Computed values

Compound, Space group, System, Method, Remark, Result
ZrNiSi, Pnma, -, PET-OMat-S (machine-learned potential), -, average volume per atom 15 Å³ per atom
Y2CoPdC, #123, "substitutional cadmium impurity at the palladium site, 1 of 6 replaced", r²SCAN+rVV10, -, density of electronic states g(E) within roughly 0.4 eV on either side of the Fermi level 0.448 states/eV per atom
W2GaSi3, #99, "neutral tungsten-on-gallium antisite defect, 24-atom supercell", DFT-PBEsol, -, density of electronic states g(E) within roughly 0.4 eV on either side of the Fermi level 0.244 states/eV per atom
Ta2PtAl3, #166, "neutral platinum-on-aluminum antisite defect, 24-atom supercell", DFT-HSE06, -, density of electronic states g(E) within roughly 0.4 eV on either side of the Fermi level 0.419 states/eV per atom
HMnOCl, #36, "neutral manganese vacancy, 32-atom supercell", BEEF-vdW, -, total spin magnetic moment of the cell 5.005 μB; maximum atom-resolved spin moment 4.498 μB
Rb2CdF2Cl2, -, "(100) slab, slab thickness of about 9 Å, surface indexed in the ordered cell", vdW-DF-cx, -, EA 2.1 eV
TiRuSi(100) surface, #62, 12.1 Å thick, DFT-PBEsol, -, density of electronic states g(E) within roughly 0.2 eV on either side of the Fermi level 0.777 states/eV per atom
NiAs-type TiSe, P63/mmc, "Sn substituting for Ti, 1 in 18", PET-OMat-S (machine-learned potential), -, substitution energy 3.4 eV
NbRhP, #62, "neutral niobium-on-rhodium antisite defect, 24 atoms per supercell, pure elements as reference", AM05, doubtful: it includes the strain energy of another functional's geometry, defect formation enthalpy ΔHf 0.7 eV
In6AlP7, R3m, "Zn substituting for In (site 4 of 6), 16.7% Zn", DFT-r2SCAN, -, "a 4.087 Å; c lattice constant 69.90 Å; ⟨dNN⟩ (dopant site, 4-fold coordination) 2.416 Å; volume change per atom -3.582 %"
YAgS2, #156, -, DFT-HSE06, -, Voigt–Reuss–Hill shear modulus 20.00 GPa; VRH Young's modulus 54.21 GPa; single-crystal elastic constant C11 108.7 GPa; single-crystal elastic constant C12 42.38 GPa; single-crystal elastic constant C13 42.14 GPa; single-crystal elastic constant C33 91.94 GPa
SrTa2V2O11, #8, "substitutional rhenium impurity at the tantalum site (site 2 of 2), 1 of 4 replaced", DFT-r2SCAN, -, total spin magnetic moment of the cell 2 μB
Li2AgMnCl6, P1, "Se substituting for Cl (site 5 of 6), 16.7% Se", MGGAC, "doubtful: the run may have ended in a false, metastable or unconverged electronic or spin state", total spin magnetic moment of the cell 5 μB; maximum atom-resolved spin moment 4.037 μB
Sc3RhNi2Sn3, P-62m, -, PET-OMat-S (machine-learned potential), -, compression modulus 112 GPa
Ge7SSe3Te3, #8, "substitutional bismuth impurity at the germanium site (site 2 of 7), 1 of 28 replaced", DFT-r2SCAN, -, calculated maximum gap around the Fermi energy 0.457 eV; calculated energy gap between occupied and unoccupied states 0.000 eV
WTi3O8(001) surface, #71, 10.0 Å thick, HSE12s, -, maximum atom-resolved spin moment 1.165 μB
RbKMgH4, I4mm, -, DFT-r2SCAN, -, calculated maximum gap around the Fermi energy 3.878 eV; calculated energy gap between occupied and unoccupied states 3.878 eV
TaAu2Cu(110) surface, #123, 8.2 Å thick, DFT-PBEsol, -, density of electronic states g(E) within roughly 0.2 eV on either side of the Fermi level 0.693 states/eV per atom
Ti2VCN2, I4mm, "O substituting for C, 1 in 5", DFT-PBEsol, -, density of electronic states g(E) within roughly 0.4 eV on either side of the Fermi level 0.483 states/eV per atom; degree of spin polarisation around EF 3.76 %; total spin magnetic moment of the cell 0.917 μB; maximum atom-resolved spin moment 0.703 μB
Au4CuGa2, #55, -, SevenNet-l3i5 (machine-learned potential), -, compression modulus 74 GPa
IrCo2Ni, #123, "substitutional aluminum impurity at the cobalt site, 1 of 16 replaced", DFT-PBEsol, -, substitution energy -1.5 eV
KAuCdS2, #13, -, HISS, -, calculated bandgap energy 3.4 eV
Hf5TaFe4, #123, -, optB88-vdW, doubtful: it includes the strain energy of another functional's geometry, E_f -0.3 eV per atom
Mg6Pt5Au, #10, "substitutional silver impurity at the magnesium site (next to 2 Au, 4 Mg and 6 Pt), 1 of 12 replaced", DFT-HSE06, -, substitution energy 1.4 eV
LaPdAgSn2, P4/nmm, "neutral Pd vacancy, 30-atom cell", DFT-r2SCAN, -, mean radial shift ⟨Δr⟩ of the defect's first neighbours (negative if inward) -0.190 Å; maximum host-atom displacement 0.344 Å
LaTaO4, #36, "substitutional rhodium impurity at the tantalum site, 25% Rh doping", r²SCAN0, -, calculated maximum gap around the Fermi energy 3.016 eV; calculated energy gap between occupied and unoccupied states 3.016 eV; total spin magnetic moment of the cell 2 μB; maximum atom-resolved spin moment 1.144 μB
PtAu, P4/nmm, -, EAM (force field), -, average volume per atom 17 Å³ per atom
In2AlGaSSe3, #6, -, LDA (VWN), -, calculated bandgap energy 0.8 eV
Fe4Pt5, #139, -, PET-OMat-S (machine-learned potential), -, Voigt–Reuss–Hill shear modulus 70.00 GPa; VRH Young's modulus 187.3 GPa; single-crystal elastic constant C11 296.3 GPa; single-crystal elastic constant C12 130.6 GPa; single-crystal elastic constant C13 158.4 GPa; single-crystal elastic constant C33 247.2 GPa
ordered inverse spinel Zn2TiO4, -, "substitutional arsenic impurity at the zinc site (6-fold site), 1 of 8 replaced", DFT-r2SCAN, -, total spin magnetic moment of the cell 1 μB; maximum atom-resolved spin moment 0.419 μB
RbGeFBr2, #11, "substitutional indium impurity at the germanium site, 1 of 6 replaced", DFT-r2SCAN, -, total spin magnetic moment of the cell 1 μB; maximum atom-resolved spin moment 0.135 μB
low quartz (SiO2), -, "substitutional rhenium impurity at the silicon site, 1 of 9 replaced", DFT-r2SCAN, -, total spin magnetic moment of the cell 1 μB